low-density a-InGaZnO₄ model with ρ = 4.75 g·cm⁻³, O atom (bonded to 1 In and 2 Zn; 2.92 Å from the defect) at interstitial H (charge -1; as H on metal; nearest metals Ga at 1.6 Å, In at 2.2 Å, Zn at 3.5 Å, Zn at 3.8 Å and In at 4.0 Å) / HSE06 on r²SCAN geometries (remark: such values missed their lab check; a learned potential made the glass; usually not the lowest form at this charge) / ¹⁷O quadrupole coupling constant (C_Q) 3.20 MHz